Within r2SCAN meta-GGA, cubic perovskite BaNbO3 is found to have a formation energy of -3.12 eV/atom.

As1 Ba2 La3 S2 Se2 (I4/mmm, tetragonal) was studied in DFT (PBEsol), where its formation energy equals -1.98 eV/atom.

Within r2SCAN+U, Mg15 O18 V2 (C2/m, monoclinic) is found to have a formation energy of -2.96 eV/atom.

Within DFT (PBEsol), P4 Ta3 V1 (Pmm2, orthorhombic) is found to have a formation energy of -0.99 eV/atom.

Au2 Hf2 N1 (P-3m1, trigonal) was studied in r2SCAN meta-GGA, where its formation energy equals -0.98 eV/atom.

Within r2SCAN meta-GGA, Be2TeSe (Pna21) is found to have a formation energy of -0.67 eV/atom.

Ca6 Sb2 Te3 (C2/m, monoclinic) was studied in r2SCAN+rVV10, where its formation energy equals -1.48 eV/atom.

Ge2 S1 Se3 (I2_12_12_1, orthorhombic) was studied in r2SCAN+rVV10, where its formation energy equals -0.30 eV/atom.